Computed values

According to r²SCAN, the recoil ejection of Cl from the surface of clean NiAl(110) surface after addition of 4.3 Cl/nm² (kick along the outward normal to the Cl atom, which has 1 Cl-Ni and 1 Cl-Al bonds to the surface and is outermost, 0.92 nm² cell at 0 K) has a length of the Cl-Ni bond anchoring it to the surface prior to recoil of 2.40 Å, a length of the Cl-Al bond anchoring it to the surface prior to recoil of 2.28 Å, an atoms-in-molecules (AIM) charge on the kicked Cl before the impulse of -0.73 e, a pre-recoil average Bader net charge of the aluminum atoms bonded to it of 1.80 e and a pre-recoil average Bader net charge of the nickel atoms bonded to it of -1.36 e.